Calculated properties

- monoclinic chromium phosphorus tetrasulfide (C2/m): r2SCAN+rVV10 G 21 GPa, modulus of elasticity 52 GPa